Within HSE06 hybrid DFT, tetragonal CaInLa2N in P4/mmm is found to have a density of states within about 0.4 eV of the Fermi level of 0.295 states/eV per atom and a highest zone-centre vibration of the computed cell of 374.7 cm⁻¹.

rutile hafnium dioxide in P4_2/mnm (-1% isotropic strain within the (001) plane) was studied in r2SCAN meta-GGA (remark: without LO-TO splitting), where its top optical phonon equals 832 cm⁻¹. In experiments on unstrained HfO2 (monoclinic, P21/c), the highest zone-centre phonon is 774 cm⁻¹ (highest Raman-active mode, Raman spectroscopy).

Within HSE06 hybrid DFT, tetragonal AgAl2CuTe4 in I-4 (+3% biaxial strain in (100), no Poisson relaxation) is found to have a calculated band gap of 1.8 eV.

Within DFT-LDA, MgAl2Se4 in I-4 is found to have a mean electron mass of 0.20 electron masses.

TiW3Si8 in Pmmm was studied in GGA-PBEsol, where its resistivity at 300 K equals 18 μΩ cm.

Within r2SCAN meta-GGA, chalcopyrite MgP2Sn is found to have a bulk modulus of 63 GPa.

Within HSE06 hybrid DFT, triclinic In4S2SeTe3 in P1 (-1% isotropic strain within the (010) plane) (remark: without LO-TO splitting) is found to have a top optical phonon of 342 cm⁻¹.

hexagonal AgRbSe in P6_3/mmc was studied in SCAN, where its volume equals 29 Å³ per atom.